First-principles data

crystal & symmetry & theory & remark & result \\
\hline
Si₁₀GeC & Cm & HSE06 & - & E_f 0.15 eV atom⁻¹ \\
Sr₂Ca₄TeS₅ & C2 & r2SCAN+D3(BJ) & doubtful & effective mass of electrons 0.43 m0 \\
B2 NiAl & - & MS-PBEl & - & density of states within about 0.2 eV of the Fermi energy 0.413 states/eV per atom; mean magnitude of the group velocity on the Fermi surface 7.031 10⁵ m/s \\
Ag₅Pt & Pmmm & BEEF-vdW & - & cell volume per atom 18.0 Å3/atom \\